DFT results

HgZn2Se3 (Cc) was studied in r2SCAN meta-GGA (remark: signs depend on the cell's orientation), where its SHG coefficient d33 equals 67.1 pm/V, its SHG coefficient d11 equals -51.1 pm/V, its SHG coefficient d12 equals 47.7 pm/V, its SHG coefficient d31 equals -34.1 pm/V, its SHG coefficient d32 equals -33.9 pm/V and its SHG coefficient d13 equals 0.62 pm/V.

Within HSE06 hybrid DFT, Cu(PF6)F (Imma) is found to have an optical permittivity ε_opt of 1.92, a refractive index (RI) of 1.39, a refractive index anisotropy (Δn) of 0.066, an optical reflectivity at photon energies below Eg of 0.026 and an electronic polarisability of 6.54 Å³ per formula unit.